First-principles data

Mo1 N4 Nb1 Zr2 (space group Pmm2), Nb-site Pb (Pb(Nb)), 1 out of 4 by DFT (PBE) (remark: doubtful: it includes the strain energy of another functional's geometry) -> ΔE_sub 4.13 eV
CrNiAs (space group P-62m), P substituting for As (next to 3 Cr and 6 Ni), 1 in 9 by DFT (PBE) -> ΔE_sub -0.92 eV
Ge1 Si5 (space group P1̄), Ge-site Al (Al(Ge)), 1 out of 4 by PET-OMat-S (machine-learned potential) -> ΔE_sub 0.59 eV
Re1 Ta1 (space group Cmmm), Re-site Mn (Mn(Re)), 1 out of 16 by DFT (PBE) -> ΔE_sub 0.47 eV
F3 P3 Pb2 Ti2 (space group P2/m), P-site Si (Si(P)) (site 1 of 2), 1 out of 9 by PET-OMAD-S (machine-learned potential) -> ΔE_sub 1.25 eV
molybdenum disulphide (MoS₂), S-site P (P(S)) in a sheet, 1 out of 24 by DFT (PBEsol) -> ΔE_sub 2.09 eV
LAO (LaAlO₃) (space group Imma), La-site Zr (Zr(La)), 1 out of 8 by DFT (PBEsol) -> ΔE_sub 3.37 eV
S1 Si1 Th1 (space group I4/mmm), Si-site Al (Al(Si)), 1 out of 10 by r2SCAN meta-GGA (remark: doubtful) -> ΔE_sub 0.60 eV
C1 Hf1 N3 Zr3 (space group P3m1), C-site B (B(C)), 1 out of 4 by PET-MAD-S 1.6 (machine-learned potential) -> ΔE_sub 1.32 eV
Al2 Ni1 (space group I4/mmm), Al-site Ge (Ge(Al)), 1 out of 18 by TPSS (remark: doubtful: it includes the strain energy of another functional's geometry) -> ΔE_sub 0.75 eV
CoAg3Al6 (space group P3m1), Cd substituting for Al (next to 1 Co), 1 in 18 by PET-OMat-S (machine-learned potential) -> ΔE_sub 0.40 eV
silver(I) chloride (AgCl) (space group R3̄m), Cl-site O (O(Cl)), 1-in-16 doping, with +2.4% equibiaxial strain parallel to (111) by DFT (PBE) (remark: doubtful: it includes the strain energy of another functional's geometry) -> ΔE_sub 1.46 eV